First-principles data

[PET-MAD-S 1.6 (machine-learned potential)] Cs2PdAgF6 (Fm-3m) (remark: without LO-TO splitting): highest Γ-point phonon frequency = 423 1/cm